Calculated properties

With DFT-PBEsol, we obtain for TbAsO4 (terbium arsenate) (I4_1/amd, No. 141) a high-frequency dielectric constant ε_∞ of 3.64, a min. optical phonon freq. (Γ point) of 85 cm^-1 and an ω_max(Γ) with LO–TO splitting of 907 cm^-1.
Calculations on Li2SrSi (Pmmn, No. 59) with DFT-r2SCAN yield a theoretical density of 2.37 g/cm³, an energy above the lowest-energy combination of other phases of -31 meV atom⁻¹, a cohesive energy per atom of 2.76 eV atom⁻¹ and a density of states at the Fermi energy of 0.09 per eV per atom.